Calculations on C10H12Br10S8 (P-1) with r2SCAN+rVV10 yield an average QTAIM atomic volume of C of 10.5 Å3, an average QTAIM atomic volume of H of 6.5 Å3, an average QTAIM atomic volume of S of 23.7 Å3 and an average QTAIM atomic volume of Br of 34.0 Å3. With DFT-r2SCAN, we obtain for K2PtNp3O12 (R-3m) a cell volume per atom of 17.3 Å^3/atom.